hexagonal Nb2Sr4O9 (P63/m)
functional: r²SCAN
highest polar longitudinal optical phonon frequency: 789 1/cm

tetragonal Ag3PSe4 (I-42m), electrons as charge carriers
functional: HSE06+SOC
Seebeck coefficient α for a doping density of 1e+18/cm³ at 600 K: -342 μV K⁻¹
Seebeck coefficient α for a doping density of 1e+19/cm³ at 600 K: -163 μV K⁻¹
Seebeck coefficient α for a doping density of 1e+20/cm³ at 600 K: -61 μV K⁻¹

tetragonal CdBeSi2P4 (I-4)
functional: r²SCAN
square of the largest thickness-shear coupling factor k: 0.1 %
largest effective e31 of a substrate-clamped film: 0.09 C m⁻²
maximum thin-film energy harvesting figure of merit: 0.1 GPa

orthorhombic Be4Si2O9H2 (Cmc21)
functional: r²SCAN
11 component of the elastic stiffness tensor in Voigt notation: 226 GPa
12 component of the elastic stiffness tensor in Voigt notation: 7.1 GPa
13 component of the elastic stiffness tensor in Voigt notation: 24.7 GPa
22 component of the elastic stiffness tensor in Voigt notation: 142 GPa
23 component of the elastic stiffness tensor in Voigt notation: 13.0 GPa
33 component of the elastic stiffness tensor in Voigt notation: 240 GPa